{"formula": "wet-etch reaction in which aqueous F⁻ breaks the Si-Si bond of silicon modeled as a SiF3-SiH3 cluster", "case": "3 additional explicit H₂O, etchant at 1 mol L⁻¹, associative reaction path", "xc": "ωB97M-V/SMD//B3LYP-D4", "remark": "this method missed its lab check", "relative electronic energy of the pre-reactive complex (separated reactants set to zero) [kJ/mol]": -27.7, "first-intermediate (adduct) electronic energy relative to the free reactants [kJ/mol]": -92.0, "ΔEel(TS2, Si–O formation) vs. separated reactants [kJ/mol]": -79.3, "Eel(INT2, adduct) − Eel(separated reactants) [kJ/mol]": -89.7, "electronic energy of the third transition state relative to the separated reactants (Si-Si breaks and 2 H transfers) [kJ/mol]": -16.5, "electronic energy of the post-reactive complex measured from the reactants at infinite separation [kJ/mol]": -204.5}
{"formula": "Si-N bond breaking by H2O (H3PO4-assisted, aqueous, Si3N4 cluster model Si(OH)3-NHSi(OH)3)", "case": "3 additional explicit H₂O, etchant at 1 mol L⁻¹, associative reaction path", "xc": "ωB97M-V/SMD//B3LYP-D4", "remark": "this method missed its lab check", "relative electronic energy of the pre-reactive complex (separated reactants set to zero) [kJ/mol]": -58.3, "TS1 electronic energy relative to the free reactants (Si-O bond forms) [kJ/mol]": -40.3, "Eel(adduct intermediate) − Eel(separated reactants) [kJ/mol]": -58.6, "electronic energy of the post-reactive complex measured from the reactants at infinite separation [kJ/mol]": -119.5}
{"formula": "aqueous cleavage of the Si-O bond of Si(OH)-O at a corner of the cage Si4O6, whose other corners bear H (a cluster model of SiO2) by F⁻", "case": "3 additional explicit H₂O, etchant at 1 mol L⁻¹, associative reaction path", "xc": "ωB97M-V/SMD//B3LYP-D4", "remark": "this method missed its lab check", "relative electronic energy of the pre-reactive complex (separated reactants set to zero) [kJ/mol]": -58.4, "TS1 electronic energy relative to the free reactants (Si-F bond forms) [kJ/mol]": -41.7, "Eel(adduct intermediate) − Eel(separated reactants) [kJ/mol]": -81.1, "electronic energy of TS2 (Si-O bond cleavage) relative to the separated reactants [kJ/mol]": -69.4, "electronic energy of the post-reactive complex measured from the reactants at infinite separation [kJ/mol]": -136.1}
{"formula": "HF attack on a Ge(OH)2F-OSiH3 cluster representing oxidized SiGe with Ge–O bond rupture in aqueous medium", "case": "3 additional explicit H₂O, etchant at 1 mol L⁻¹, associative reaction path", "xc": "ωB97M-V/SMD//B3LYP-D4", "remark": "this method missed its lab check", "relative electronic energy of the pre-reactive complex (separated reactants set to zero) [kJ/mol]": -39.0, "ΔE_elec of TS1 (Ge–F formation, H transfer) vs. separated reactants [kJ/mol]": -40.2, "first-intermediate (adduct) electronic energy relative to the free reactants [kJ/mol]": -76.4, "electronic energy of the second transition state relative to the separated reactants (Ge-O forms and H transfer) [kJ/mol]": -41.8, "Eel(INT2, adduct) − Eel(separated reactants) [kJ/mol]": -73.0, "third transition-state electronic energy for 2 hydrogen transfers, referenced to infinitely separated reactants [kJ/mol]": -42.7}
{"formula": "aqueous cleavage of the Si-O bond of SiH(OH)2-OSiH3 (a cluster model of hydrogen silsesquioxane) by water (helped by H3PO4)", "case": "3 additional explicit H₂O, etchant at 1 mol L⁻¹, associative reaction path", "xc": "ωB97M-V/SMD//B3LYP-D4", "remark": "this method missed its lab check", "relative electronic energy of the pre-reactive complex (separated reactants set to zero) [kJ/mol]": -52.3, "TS1 electronic energy relative to the free reactants (Si-O bond forms) [kJ/mol]": -5.7, "first-intermediate (adduct) electronic energy relative to the free reactants [kJ/mol]": -11.5, "electronic energy change from the isolated reactants to transition state 2 (hydrogen transfer) [kJ/mol]": 15.6, "Eel(INT2, adduct) − Eel(separated reactants) [kJ/mol]": 12.2, "E_elec of the Si–O cleavage/H-transfer transition state TS3 relative to the sum of the isolated reactant energies [kJ/mol]": 20.8}
{"formula": "the aqueous oxidation of the Ge-Ge bond of Ge(GeH3)F2-GeH3 (a cluster model of germanium) by peracetic acid", "case": "3 further explicit waters, etchant at 1 mol/L, multistep oxidation", "xc": "ωB97M-V/SMD//B3LYP-D4", "remark": "this method missed its lab check", "relative electronic energy of the pre-reactive complex (separated reactants set to zero) [kJ/mol]": -38.0, "ΔE_elec of TS1 (Ge–O formation, H transfer) vs. separated reactants [kJ/mol]": -13.7, "Eel(adduct intermediate) − Eel(separated reactants) [kJ/mol]": -14.0, "electronic energy of the second transition state relative to the separated reactants (Ge-O forms, Ge-Ge breaks and O-O breaks) [kJ/mol]": 55.6, "electronic energy of the post-reactive complex measured from the reactants at infinite separation [kJ/mol]": -425.5}
{"formula": "the aqueous cleavage of the Si-Si bond of Si(SiH3)2(OH)-SiH3 (a cluster model of silicon) by water", "case": "3 further explicit waters, in pure water, associative path", "xc": "ωB97M-V/SMD//B3LYP-D4", "remark": "this method missed its lab check", "relative electronic energy of the pre-reactive complex (separated reactants set to zero) [kJ/mol]": -33.4, "ΔE_elec of TS1 (Si–O formation, 2 H transfers) vs. separated reactants [kJ/mol]": 48.1, "Eel(adduct intermediate) − Eel(separated reactants) [kJ/mol]": 41.7, "electronic energy of the second transition state relative to the separated reactants (Si-Si breaks and 2 H transfers) [kJ/mol]": 61.9, "electronic energy of the post-reactive complex measured from the reactants at infinite separation [kJ/mol]": -113.9}
{"formula": "the aqueous cleavage of the Sn-O bond of Sn(OH)3-OZn(OH)(H2O)2 (a cluster model of an oxide of In, Ga, Zn or Sn, such as IGZO or ITO) by HF", "case": "3 further explicit waters, etchant at 1 mol/L, a path on which the metal first binds the new group", "xc": "ωB97M-V/SMD//B3LYP-D4", "remark": "this method missed its lab check; includes the metal's uptake of water; the metal may hold too few waters; forms with a further bridge, which can be much lower, were left out", "relative electronic energy of the pre-reactive complex (separated reactants set to zero) [kJ/mol]": -180.0, "TS1 electronic energy relative to the free reactants (Sn-F bond forms) [kJ/mol]": -144.7, "ΔE_elec of Int1 (incoming non-aqua ligand coordinated to the metal, bond not yet cleaved) relative to infinitely separated reactants [kJ/mol]": -205.8, "second-step (2 H transfers) transition-state electronic energy relative to the reactants at infinite separation [kJ/mol]": -136.8, "ΔEel of INT2 vs. separated reactants (scissile bond intact, new non-aqua ligand on the metal) [kJ/mol]": -150.8, "third-step (Sn–O bond scission) transition-state electronic energy relative to the reactants at infinite separation [kJ/mol]": -138.2}
{"formula": "breaking of the Si–N bond by an aqueous HF2⁻ ion in a Si(NHSiH3)(OSiH3)(OH)-NHSiH3 cluster representing silicon oxynitride", "case": "3 additional explicit H₂O, etchant at 1 mol L⁻¹, associative reaction path", "xc": "ωB97M-V/SMD//B3LYP-D4", "remark": "this method missed its lab check", "relative electronic energy of the pre-reactive complex (separated reactants set to zero) [kJ/mol]": -45.0, "TS1 electronic energy relative to the free reactants (Si-F bond forms) [kJ/mol]": -30.6, "first-intermediate (adduct) electronic energy relative to the free reactants [kJ/mol]": -52.8, "second-step (2 H transfers) transition-state electronic energy relative to the reactants at infinite separation [kJ/mol]": -38.8, "Eel(INT2, adduct) − Eel(separated reactants) [kJ/mol]": -80.1, "ΔE(IM3, adduct) relative to separated reactants [kJ/mol]": -80.3}
{"formula": "the aqueous cleavage of the Si-O bond of Si(OH)2-O in the ring Si(OH)2O(Si(OH)2O)3 (a cluster model of SiO2) by acid hydrolysis with H3O⁺", "case": "3 further explicit waters, etchant at 1 mol/L, associative path", "xc": "ωB97M-V/SMD//B3LYP-D4", "remark": "this method missed its lab check; probably too high, as the hydronium must stay beside the bond", "relative electronic energy of the pre-reactive complex (separated reactants set to zero) [kJ/mol]": -62.5, "TS1 electronic energy relative to the free reactants (Si-O bond forms) [kJ/mol]": -15.1, "first-intermediate (adduct) electronic energy relative to the free reactants [kJ/mol]": -16.7, "electronic energy change from the isolated reactants to transition state 2 (hydrogen transfer) [kJ/mol]": 2.0, "Eel(INT2, adduct) − Eel(separated reactants) [kJ/mol]": -1.3, "E_elec of the Si–O cleavage/H-transfer transition state TS3 relative to the sum of the isolated reactant energies [kJ/mol]": 5.0}
{"formula": "aqueous cleavage of the Si-O bond of Si(OH)2-O in the ring Si(OH)2O(SiH2O)2 (a cluster model of strained SiO2) by F⁻", "case": "3 additional explicit H₂O, etchant at 1 mol L⁻¹, associative reaction path", "xc": "ωB97M-V/SMD//B3LYP-D4", "remark": "this method missed its lab check", "relative electronic energy of the pre-reactive complex (separated reactants set to zero) [kJ/mol]": -61.8, "TS1 electronic energy relative to the free reactants (Si-F bond forms) [kJ/mol]": -39.3, "Eel(adduct intermediate) − Eel(separated reactants) [kJ/mol]": -61.2, "electronic energy of TS2 (Si-O bond cleavage) relative to the separated reactants [kJ/mol]": -34.2, "electronic energy of the post-reactive complex measured from the reactants at infinite separation [kJ/mol]": -58.2}
{"formula": "the aqueous cleavage of the Ge-O bond of GeF3-OSiH3 (a cluster model of SiGe's oxide) by acid hydrolysis with H3O⁺", "case": "3 further explicit waters, etchant at 1 mol/L", "xc": "ωB97M-V/SMD//B3LYP-D4", "remark": "this method missed its lab check", "relative electronic energy of the pre-reactive complex (separated reactants set to zero) [kJ/mol]": -22.4, "electronic energy of the post-reactive complex measured from the reactants at infinite separation [kJ/mol]": -81.0}
{"formula": "the aqueous cleavage of the Si-O bond of Si(OH)3-OH by water", "case": "3 further explicit waters, in pure water, associative path", "xc": "ωB97M-V/SMD//B3LYP-D4", "remark": "this method missed its lab check", "relative electronic energy of the pre-reactive complex (separated reactants set to zero) [kJ/mol]": -37.4, "TS1 electronic energy relative to the free reactants (Si-O bond forms) [kJ/mol]": -0.1, "first-intermediate (adduct) electronic energy relative to the free reactants [kJ/mol]": -3.8, "second-step (2 H transfers) transition-state electronic energy relative to the reactants at infinite separation [kJ/mol]": 33.1, "Eel(INT2, adduct) − Eel(separated reactants) [kJ/mol]": 27.8, "third transition-state electronic energy for 2 hydrogen transfers, referenced to infinitely separated reactants [kJ/mol]": 32.8}
{"formula": "Si-N bond breaking by H2O (H3PO4-assisted, aqueous, Si3N4 cluster model Si(NH2)3-NHSi(OH)3)", "case": "3 additional explicit H₂O, etchant at 1 mol L⁻¹, associative reaction path", "xc": "ωB97M-V/SMD//B3LYP-D4", "remark": "this method missed its lab check", "relative electronic energy of the pre-reactive complex (separated reactants set to zero) [kJ/mol]": -86.1, "TS1 electronic energy relative to the free reactants (Si-O bond forms) [kJ/mol]": -74.7, "first-intermediate (adduct) electronic energy relative to the free reactants [kJ/mol]": -122.3, "second-step (2 H transfers) transition-state electronic energy relative to the reactants at infinite separation [kJ/mol]": -106.5, "Eel(INT2, adduct) − Eel(separated reactants) [kJ/mol]": -172.8, "third transition-state electronic energy for 2 hydrogen transfers, referenced to infinitely separated reactants [kJ/mol]": -95.7}
{"formula": "Si–O bond cleavage in SiF3-OSi(OH)3 (a cluster model of SiO2) by HF in aqueous solution", "case": "3 additional explicit H₂O, etchant at 1 mol L⁻¹, associative reaction path", "xc": "ωB97M-V/SMD//B3LYP-D4", "remark": "this method missed its lab check", "relative electronic energy of the pre-reactive complex (separated reactants set to zero) [kJ/mol]": -37.7, "ΔE_elec of TS1 (Si–F formation, H transfer) vs. separated reactants [kJ/mol]": -34.1, "first-intermediate (adduct) electronic energy relative to the free reactants [kJ/mol]": -77.7, "electronic energy of the second transition state relative to the separated reactants (Si-O forms and H transfer) [kJ/mol]": -53.6, "Eel(INT2, adduct) − Eel(separated reactants) [kJ/mol]": -66.9, "electronic energy ΔE of the third TS (transfer of H) measured from the isolated reactants [kJ/mol]": -68.0}
{"formula": "the aqueous cleavage of the Si-O bond of Si(OH)F2-OSi(OH)3 (a cluster model of SiO2) by water", "case": "3 further explicit waters, in pure water, associative path", "xc": "ωB97M-V/SMD//B3LYP-D4", "remark": "this method missed its lab check", "relative electronic energy of the pre-reactive complex (separated reactants set to zero) [kJ/mol]": -58.9, "TS1 electronic energy relative to the free reactants (Si-O bond forms) [kJ/mol]": -42.4, "first-intermediate (adduct) electronic energy relative to the free reactants [kJ/mol]": -49.9, "electronic energy change from the isolated reactants to transition state 2 (hydrogen transfer) [kJ/mol]": -31.1, "Eel(INT2, adduct) − Eel(separated reactants) [kJ/mol]": -46.0, "electronic energy ΔE of the third TS (transfer of H) measured from the isolated reactants [kJ/mol]": -27.6}